Simulation summary

Formula & Space group & System & Theory & Result \\
\hline
B5Al3PSb7 & Pmm2 & -2.4% uniaxial strain along [100] & r2SCAN meta-GGA & density of electronic states g(E) within roughly 0.4 eV on either side of the Fermi level 0.083 states/eV per atom; strain-induced change in total energy 5.273 meV/atom; uniaxial stress σ (positive in tension) -3.083 GPa \\
NiIrGe₂ & P2₁/m, no. 11 & - & PET-OMat-S (machine-learned potential) & enthalpy of formation -0.2 eV per atom \\
Ta₃TiRh₄Cu₁₆ & P-43m, no. 215 & under 4 GPa pressure & DFT (PBEsol) & V/N 12 Å3/atom \\
C₁₈H₁₀Cl₂O₂S₂ & P-1, no. 2 & - & PET-MAD-S 1.6+D3(BJ) (machine-learned potential) & lowest ω_opt(Γ) (< 0 if imaginary) 51.45 cm^-1 \\
C₂P₂O₆S₂ & C2/c, no. 15 & under 6 GPa pressure & rVV10 & reciprocal of the direction-averaged inverse hole effective mass 0.852 m_0 \\
Mg2HgZnS4 & Cm & - & DFT (PBEsol) & calculated E_gap 1.3 eV \\
LaIrAl₆ & P4/mmm, no. 123 & - & vdW-DF2 & density of electronic states g(E) within roughly 0.2 eV on either side of the Fermi level 0.369 states/eV per atom \\
In₄AlN₅ & Cm, no. 8 & -1.5% (001) biaxial strain, out-of-plane dimension fixed & DFT (PBEsol) & strain-induced change in total energy 7.217 meV/atom; half-trace of the in-plane stress tensor (compression negative) -5.300 GPa \\
MnFe₂MgN & P4/mmm, no. 123 & +2% (001) biaxial strain, out-of-plane dimension fixed & DFT (PBEsol) & strain-induced change in total energy 11.47 meV/atom; half-trace of the in-plane stress tensor (compression negative) 7.959 GPa \\
Sr2Zn3Al5 & P-4m2 & +1.5% biaxial strain in the (110) plane & r2SCAN meta-GGA & (110) out-of-plane strain -1.040 % \\
Hf₅Pt₃ & P-4m2, no. 115 & - & HSE06 hybrid DFT & calculated E_gap 0.0 eV \\
Pb3MgS4 & Pmm2 & - & PET-OMat-S (machine-learned potential) & lowest ω_opt(Γ) (< 0 if imaginary) 31.73 cm^-1 \\
Ca₃Mn₂CoRu₃As₆ & F222, no. 22 & - & MACE-MPA-0 (machine-learned potential) & shear modulus (VRH average) 25.93 GPa; Hill Young's modulus E_H 68.68 GPa; Poisson's ratio (Voigt–Reuss–Hill average) 0.324; longitudinal sound velocity v_l (polycrystalline) 3.941 km s⁻¹; polycrystalline shear wave velocity 2.011 km s⁻¹; Debye temperature from elastic constants 256.0 K \\
Y2NiAl4Si2 & I4/mmm & - & HSE06 hybrid DFT & density of electronic states g(E) within roughly 0.2 eV on either side of the Fermi level 0.281 states/eV per atom \\
WVS₄ & Cm, no. 8 & constrained to the WMoS₄ lattice & r2SCAN+rVV10 & calculated E_gap 0.0 eV \\
CrAlF6 & P4/mmm & P4/mmm order with 33% unlike pairs & SevenNet-0 (machine-learned potential) & V/N 13 Å3/atom \\